Simulation summary

In2TeSe [R-3m], neutral indium vacancy, 28-atom cell, from the pure elements by DFT-LDA (remark: doubtful: it includes the strain energy of another functional's geometry) -> E_f 0.60 eV
(11-20)-oriented Bi2CaLi2Na2 surface [R-3m], 7.4 Å film by r²SCAN -> E_surf 0.48 J/m²
(010)-oriented NiPdCa3 surface [P2_1/m], 6.2 Å film by PET-OMat-S (machine-learned potential) -> E_surf 0.61 J/m²
Zr4ZnGa [P4/mcc], neutral Zr-on-Zn antisite, 24-atom cell, from the pure elements by HSE (remark: doubtful: it includes the strain energy of another functional's geometry) -> E_f 0.99 eV
GaZr2C [P6_3/mmc] by GGA-PBEsol -> calculated bandgap energy 0.00 eV
CoRu3Sc2 [R-3m], substitutional nickel impurity at the cobalt site, 1 in 4 by HSE (remark: doubtful: it includes the strain energy of another functional's geometry) -> energy of substitution -0.10 eV
CuRh2Sr3 [R-3c] by GAM -> N(E) within ~0.4 eV of EF 0.700 states/eV per atom
SnGe3Si10 [R3m], neutral silicon vacancy (site 4 of 10), 42-atom cell, from the pure elements by r²SCAN -> E_f 1.10 eV